Calculated properties

When Zr₂Sc₂Ge₃Se in Cmcm, orthorhombic is calculated with DFT-r2SCAN, the volume is 19.3 Å³/atom.

We ran r²SCAN+rVV10 on K3Zn2TaTe6 in I4/mcm and found that its bulk modulus is 22 GPa.

We ran r²SCAN+D4 on LuTe3 in P-1 and found that its energy of formation is -0.86 eV/atom.

When BaPd6O8 in Fm-3m is calculated with DFT-r2SCAN, the density is 6.45 g/cm³, the energy above competing phases is 115 meV/atom, the cohesive energy is 4.12 eV/atom and the states at Fermi level is 0.39 per eV per atom.

When CsLi11TaSb3S16 in P21 is calculated with r²SCAN+rVV10, the energy of formation is -1.07 eV/atom.

We ran r²SCAN+rVV10 on Cd₇WAs₁₆ (110) in I222, orthorhombic (remark: perhaps lowered by a distortion) and found that its surface energy is 0.62 J/m2.

We ran r²SCAN+rVV10 on Ta₄H₃ in I4̄3d, cubic (face: (1 0 0)) (remark: with most of the surface rearranged) and found that its mean surface energy of the equilibrium shape is 2.44 J/m², its flatness of the equilibrium shape is 1, its elongation of the equilibrium shape is 1, its sphericity of the equilibrium shape is 0.96, its formation energy of a 5 nm particle is 0.000 eV per atom and its share of the equilibrium shape on {100} is 0.0 %.

We ran DFT-r2SCAN on NbAgO₃ in R3̄, rhombohedral and found that its shear modulus is 19 GPa and its Young's modulus is 54 GPa.